1. the product complex of the gas-phase protolysis SiF2(NH2)2 + NH3 → SiF(NH2)3 + HF, singlet: ωB97X-D3(BJ) Si-F distance (bond that the reaction breaks) 3.42 Å, Si-F Mayer bond order (bond that the reaction breaks) 0.02, H-N distance (bond that the reaction breaks) 1.66 Å, H-N Mayer bond order (bond that the reaction breaks) 0.16, Si-N distance (bond that the reaction forms) 1.75 Å, Si-N Mayer bond order (bond that the reaction forms) 1.06
2. product complex of the vapor-phase ligand redistribution GaHF₂ + SiH₄ → GaH₂F + SiH₃F, spin multiplicity 1: ωB97X-D3(BJ) Si-F distance (bond that the reaction forms) 1.66 Å, Si-F Mayer bond order (bond that the reaction forms) 0.86
3. the reactant complex of the gas-phase ligand exchange PtF6 + SiH2Cl2 → PtHF5 + SiHCl2F, triplet: ωB97X-D3(BJ) Si-F distance (bond that the reaction forms) 3.14 Å, Si-F Mayer bond order (bond that the reaction forms) 0.00